TASK gives a near-interface V_S–H defect in an a-HfO<sub>2</sub>/ML WS<sub>2</sub> stack (1.5 Å from interface 1, on the WS<sub>2</sub> monolayer side) (remark: one site in one model; one charge is only metastable; the same calculation in HSE06 missed its lab check) a transition level above valence band of monolayer WS2 (-2/-3) of 2.92 eV.